| formula | space group | case | method | remark | ballistic conductance ratio G/G_clean (same crystallographic direction) |
|---|---|---|---|---|---|
| Co | P6_3/mmc, no. 194 | freestanding 1.19-nm-thick (0001)-oriented thin film, 6 layers of atoms, upper face decorated with ordered hydrogen adatoms (9.6 nm⁻²), J ∥ [11-20], T = 300 K | r2SCAN on rescaled PBEsol geometries | not checked against measurements; for the clean film: a lower magnetic state may have been missed | 0.829 |